Relaxed structures from a DFT study of the reaction AlH3(N(CH3)3)* → AlH3* + N(CH3)3* on Al-terminated θ-CuAl2(001) precovered with 2.2 Me-amd per nm²

They can include metastable forms and reference structures, such as a clean host or a free molecule. Learned potentials proposed many of the starting structures, and made any amorphous part.

A slab (Al80C16Cu30H36N8), relaxed in rev-vdW-DF2 with the first 60 atoms held:
170
Lattice="13.5152 0 0 0 13.5152 0 0 0 27.5" pbc="T T F"
Al 2.275 0.068 6
Al 5.474 0.428 6
Al 13.447 2.275 6
Al 3.131 2.635 6
Al 7.681 2.771 6
Al 10.88 3.131 6
Al 5.338 4.978 6
Al 8.537 5.338 6
Al 13.087 5.474 6
Al 2.771 5.834 6
Al 10.744 7.681 6
Al 0.428 8.041 6
Al 4.978 8.177 6
Al 8.177 8.537 6
Al 2.635 10.384 6
Al 5.834 10.744 6
Al 10.384 10.88 6
Al 0.068 11.24 6
Al 8.041 13.087 6
Al 11.24 13.447 6
Cu 0 0 7.218
Cu 9.461 1.352 7.218
Cu 5.406 2.703 7.218
Cu 1.352 4.055 7.218
Cu 10.812 5.406 7.218
Cu 6.758 6.758 7.218
Cu 2.703 8.109 7.218
Cu 12.164 9.461 7.218
Cu 8.109 10.812 7.218
Cu 4.055 12.164 7.218
Al 3.987 0.924 8.435
Al 7.186 1.284 8.435
Al 11.736 1.419 8.435
Al 1.419 1.779 8.435
Al 9.393 3.627 8.435
Al 12.591 3.987 8.435
Al 3.627 4.122 8.435
Al 6.826 4.482 8.435
Al 1.284 6.33 8.435
Al 4.482 6.69 8.435
Al 9.033 6.826 8.435
Al 12.232 7.186 8.435
Al 6.69 9.033 8.435
Al 9.889 9.393 8.435
Al 0.924 9.529 8.435
Al 4.122 9.889 8.435
Al 12.096 11.736 8.435
Al 1.779 12.096 8.435
Al 6.33 12.232 8.435
Al 9.529 12.591 8.435
Cu 0 0 9.653
Cu 9.461 1.352 9.653
Cu 5.406 2.703 9.653
Cu 1.352 4.055 9.653
Cu 10.812 5.406 9.653
Cu 6.758 6.758 9.653
Cu 2.703 8.109 9.653
Cu 12.164 9.461 9.653
Cu 8.109 10.812 9.653
Cu 4.055 12.164 9.653
Al 0.411 7.995 10.748
Al 5.822 10.682 10.731
Al 2.276 0.059 10.811
Al 5.516 0.411 10.786
Al 13.447 2.295 10.774
Al 3.113 2.614 10.794
Al 7.711 2.788 10.8
Al 10.919 3.125 10.786
Al 5.309 4.984 10.794
Al 10.698 7.689 10.786
Al 4.988 8.167 10.781
Al 8.165 8.508 10.824
Al 0.091 11.226 10.843
Al 8.054 13.084 10.782
Al 8.56 5.338 10.853
Al 13.087 5.471 10.851
Al 2.764 5.851 10.855
Al 2.612 10.359 10.912
Al 10.363 10.912 10.866
Al 11.269 13.421 10.911
Cu 5.42 2.665 12.103
Cu 1.375 4.11 12.113
Cu 6.797 6.714 12.104
Cu 12.112 9.53 12.113
Cu 8.037 10.715 12.117
Cu 4.07 12.133 12.092
Cu 0.063 13.501 12.13
Cu 9.535 1.291 12.165
Cu 10.822 5.387 12.193
Cu 2.688 8.11 12.185
Al 3.876 0.952 12.989
Al 11.897 1.74 12.992
Al 4.529 6.64 13.049
Al 12.335 7.19 12.951
Al 9.835 9.224 13.001
Al 4.48 9.78 12.977
Al 6.335 12.284 12.966
Al 7.218 1.247 13.081
Al 1.403 1.844 13.109
Al 9.339 3.587 13.052
Al 3.684 4.147 13.065
Al 6.844 4.421 13.076
Al 1.853 11.968 13.128
Al 0.761 9.305 13.203
Al 12.107 11.833 13.154
Al 9.318 12.519 13.18
Al 1.348 6.319 13.318
Al 8.99 6.72 13.324
Al 12.802 4.251 13.439
Al 6.945 8.779 13.449
N 2.247 11.428 15.028
N 11.844 12.383 15.049
H 3.863 12.756 15.022
H 0.217 13.282 15.035
N 0.661 9.729 15.112
N 9.542 12.089 15.088
N 1.476 6.004 15.25
H 12.267 8.897 15.248
H 7.538 11.516 15.178
H 10.495 5.57 15.329
N 8.72 6.655 15.261
H 2.826 7.596 15.325
N 13.186 4.509 15.362
N 7.087 8.334 15.375
H 11.463 3.355 15.651
H 5.749 9.912 15.66
C 1.554 10.519 15.725
C 3.275 12.179 15.748
C 10.7 12.236 15.733
C 12.968 12.989 15.767
C 0.698 5.159 15.938
C 7.818 7.362 15.95
C 13.128 9.086 15.908
C 8.374 11.689 15.868
C 9.649 5.798 15.994
C 2.483 6.778 15.978
C 12.332 3.695 16.233
H 3.371 6.172 16.237
C 6.148 9.062 16.232
H 12.658 0.386 16.303
H 9.193 4.835 16.289
H 13.443 8.113 16.326
H 3.979 11.522 16.286
H 8.551 10.744 16.411
H 5.278 8.442 16.525
H 13.436 12.296 16.487
H 2.833 12.891 16.47
H 12.845 2.783 16.592
H 8.062 12.469 16.584
H 12.777 9.738 16.726
H 10.059 6.293 16.891
H 2.079 7.23 16.9
H 11.965 4.26 17.106
H 6.624 9.452 17.148
C 1.826 10.362 17.203
C 10.696 12.243 17.243
H 2.873 10.046 17.34
C 0.977 4.936 17.408
C 7.614 7.066 17.419
H 2.034 5.099 17.64
H 10.175 11.353 17.621
H 10.145 13.119 17.622
H 0.717 3.915 17.708
H 7.963 6.061 17.678
H 6.552 7.136 17.684
H 1.185 9.606 17.663
H 1.71 11.311 17.747
H 11.704 12.257 17.666
H 0.385 5.625 18.035
H 8.157 7.788 18.052
